First-principles data

DFT (r2SCAN) gives the (012) facet of WMn3B4 (#6) a surface formation energy of 2.58 J/m².

DFT (r2SCAN) gives the (10-11) facet of Hf4C3As (#194) a surface formation energy of 2.27 J/m².

r2SCAN+rVV10 predicts that the (011) facet of Y12Sn5S28 (#1) has a surface formation energy of 0.70 J/m².

DFT (r2SCAN) predicts that the (311) facet of L21 Ni2TiIn (spin-restricted) has a surface formation energy of 1.98 J/m².

DFT (r2SCAN) predicts that the (111) facet of Ta2TcOs (#225) has a surface formation energy of 3.02 J/m².

r2SCAN+rVV10 predicts that the (011) surface of Ag2SnSe3 (Cc) has a surface formation energy of 0.48 J/m².

DFT (r2SCAN) predicts that the (331) facet of ScNi2Ga (#225) (spin-restricted) has a surface formation energy of 1.68 J/m².

DFT (r2SCAN) gives the (100) facet of Fe3Co4Ga (#123) a surface formation energy of 2.50 J/m².

DFT (r2SCAN) gives the (211) facet of Ag16CdZn7Si8Se32 (#82) a surface formation energy of 0.40 J/m².

r2SCAN+rVV10 gives the (10-1) surface of GeC6As2H18Cl4 (P21/c) a surface formation energy of 0.13 J/m².

DFT (r2SCAN) predicts that the (110) facet of double perovskite La2MgIrO6 has a surface formation energy of 1.54 J/m².

DFT (r2SCAN) gives the (10-11) surface of K3SbSeS3 (R3c) a surface formation energy of 0.27 J/m².

r2SCAN+rVV10 gives the (201) facet of Ag2GeTe2Se (#36) (remark: perhaps lowered by a distortion) a surface formation energy of 0.35 J/m².

DFT (r2SCAN) gives the (0001) facet of Ba3SrSb2O9 (#176) a surface formation energy of 0.91 J/m².

DFT (r2SCAN) gives the (42-1) surface of Ta18AlGe11 (C2) a surface formation energy of 1.84 J/m².

DFT (r2SCAN) predicts that the (130) facet of PbBi3O7 (#20) (remark: perhaps lowered by a distortion) has a surface formation energy of 0.48 J/m².

DFT (r2SCAN) gives the (01-11) facet of ScTiO (#156) a surface formation energy of 1.21 J/m².

r2SCAN+rVV10 gives the (10-14) facet of Bi4Te5S (#166) a surface formation energy of 0.52 J/m².

r2SCAN+U gives the (112) facet of MgNiSiO4 (#74) a surface formation energy of 1.93 J/m².

DFT (r2SCAN) predicts that the (100) facet of TiPd2Cu (#59) has a surface formation energy of 1.72 J/m².

r2SCAN+rVV10 gives the (001) facet of InAs (#129) a surface formation energy of 0.32 J/m². As measured, InAs (F-43m) has a surface energy of 0.43 J/m² (single crystal, (110) face, indentation).

DFT (r2SCAN) gives the (100) facet of YMg4Cu (#65) a surface formation energy of 0.99 J/m².

DFT (r2SCAN) predicts that the (301) facet of Sc12Co6In (#204) has a surface formation energy of 1.57 J/m².

r2SCAN+rVV10 gives the (010) facet of Ag3AsSe4 (#31) a surface formation energy of 0.27 J/m².

DFT (r2SCAN) predicts that the (104) facet of SmMn2Ge2 (#139) has a surface formation energy of 1.20 J/m².

r2SCAN+rVV10 gives the (11-20) facet of Zn3SeS2 (#156) a surface formation energy of 0.61 J/m².

DFT (r2SCAN) gives the (10-11) facet of ThHfN2 (#166) a surface formation energy of 1.94 J/m².

r2SCAN+rVV10 gives the (010) facet of Be2GeSiN4 (#7) a surface formation energy of 2.52 J/m².

r2SCAN+rVV10 gives the (0001) surface of Sr2CuO2Br (R-3m) (remark: may be polar) a surface formation energy of 1.53 J/m².

DFT (r2SCAN) gives the (111) facet of cubic SnO2 (#205) a surface formation energy of 1.31 J/m².

DFT (r2SCAN) gives the (100) facet of Sr8Pd23HfO32 (#119) a surface formation energy of 1.70 J/m².

DFT (r2SCAN) gives the (001) facet of stannite-type Cu2CdGeTe4 a surface formation energy of 0.32 J/m².